DFT results

| formula | system | method | remark | 0 K thermochemical threshold energy [eV] |
|---|---|---|---|---|
| dissociative attachment process e + WF2 → F + WF⁻ in the gas phase | - | B2GP-PLYP-D3(BJ)//ωB97X-D3(BJ) | not checked against measurements; a ground state's spin is unsure | 5.30 |
| reaction POF2(g) + e⁻ → PF2⁺(g) + O⁻(g) + e⁻ | - | PBE0-D3(BJ)//ωB97X-D3(BJ) | not checked against measurements | 12.71 |
| reaction SiH2Cl2(g) + e⁻ → SiHCl2⁺(g) + H⁻(g) + e⁻ | - | ωB97M-V//ωB97X-D3(BJ) | not checked against measurements | 10.83 |
| gas-phase dissociative electron attachment e⁻ + SiPh(OMe) → SiPh + OCH3⁻ | - | CCSD(T)//ωB97X-D3(BJ) | not checked against measurements | 3.19 |
| gas-phase electron-impact dissociative ionization e + GaH(PH3) → GaH⁺ + PH3 + 2e | - | CCSD(T)//ωB97X-D3(BJ) | not checked against measurements | 8.67 |
| the gas-phase dissociative electron attachment e⁻ + SOF2 → SOF⁻ + F | - | B2GP-PLYP-D3(BJ)//ωB97X-D3(BJ) | not checked against measurements | 2.59 |
| gas-phase electron–MoClBr3 collision process yielding the MoBr3⁺ fragment ion, a neutral Cl atom and 2 free electrons | - | B2GP-PLYP-D3(BJ)//ωB97X-D3(BJ) | not checked against measurements | 12.04 |
| Cl⁻ production by DEA to gas-phase LaCl3(AsH3) with LaCl2(AsH3) as the neutral fragment | - | PBE0-D3(BJ)//ωB97X-D3(BJ) | not checked against measurements | 1.89 |
| gas-phase dissociative electron attachment e⁻ + HfI(NMe2) → HfI⁻ + NMe2 | - | r2SCAN-D4//ωB97X-D3(BJ) | not checked against measurements | 3.14 |
| gas-phase dissociative ionization e⁻ + SeMe2 → SeMe + CH3⁺ + 2 e⁻ | - | B2GP-PLYP-D3(BJ)//ωB97X-D3(BJ) | not checked against measurements | 12.32 |
| gas-phase dissociative ionization e⁻ + MgH(iPr) → Mg(iPr) + H⁺ + 2 e⁻ | - | CCSD(T)//ωB97X-D3(BJ) | not checked against measurements | 16.51 |
| appearance of F⁺ from gaseous ZrF2(OH)2 under electron impact (co-products: ZrF(OH)2 + 2 e⁻) | - | r2SCAN-D4//ωB97X-D3(BJ) | not checked against measurements | 24.20 |
| the gas-phase ion-pair formation e⁻ + acnac → CH3CCHC(O)CH3⁻ + NMe⁺ (rearranged) + e⁻ | parent molecule: the neutral radical of the 4-methylamino-3-penten-2-onato ligand | B2GP-PLYP-D3(BJ)//ωB97X-D3(BJ) | not checked against measurements | 10.12 |
| the gas-phase dissociative electron attachment e⁻ + GeHFCl → GeFCl⁻ + H | - | B2GP-PLYP-D3(BJ)//ωB97X-D3(BJ) | not checked against measurements | 0.01 |
| the gas-phase dissociative electron attachment e⁻ + Zr(OiPr)2 → Zr(OiPr) + OiPr⁻ | - | ωB97M-V//ωB97X-D3(BJ) | not checked against measurements; a ground state's spin is unsure; spin-contaminated | 3.22 |
| gas-phase electron-impact dissociative ionization e + Sn(OAc)2 → Sn(OAc)⁺ + OAc + 2e | - | B2GP-PLYP-D3(BJ)//ωB97X-D3(BJ) | not checked against measurements | 10.73 |
| the gas-phase ion-pair formation e⁻ + InPhCl2 → InPhCl⁺ + Cl⁻ + e⁻ | - | B2GP-PLYP-D3(BJ)//ωB97X-D3(BJ) | not checked against measurements | 7.15 |
| reaction GeFBr3(g) + e⁻ → GeBr3⁺(g) + F⁻(g) + e⁻ | - | CCSD(T)//ωB97X-D3(BJ) | not checked against measurements | 9.77 |
| the gas-phase dissociative electron attachment e⁻ + SiI4 → SiI3 + I⁻ | - | PBE0-D3(BJ)//ωB97X-D3(BJ) | not checked against measurements | -0.19 |
| the gas-phase dissociative electron attachment e⁻ + RuH2(PF3)3 → RuH2(PF3)2⁻ + PF3 | - | B2GP-PLYP-D3(BJ)//ωB97X-D3(BJ) | not checked against measurements | -0.10 |
| the gas-phase dissociative electron attachment e⁻ + Ta(NtBu)(NH2)2 → Ta(NtBu)(NH2)⁻ + NH2 | - | r2SCAN-D4//ωB97X-D3(BJ) | not checked against measurements | 3.83 |
| gas-phase electron–IrOCl2 collision process yielding the IrOCl⁺ fragment ion, a neutral Cl atom and 2 free electrons | - | PBE0-D3(BJ)//ωB97X-D3(BJ) | not checked against measurements | 13.15 |
| gas-phase electron–AsI3 collision process yielding the AsI2⁺ fragment ion, a neutral I atom and 2 free electrons | - | ωB97M-V//ωB97X-D3(BJ) | not checked against measurements | 9.88 |
| appearance of Br⁺ from gaseous IrBr3 under electron impact (co-products: IrBr2 + 2 e⁻) | - | B2GP-PLYP-D3(BJ)//ωB97X-D3(BJ) | not checked against measurements | 13.85 |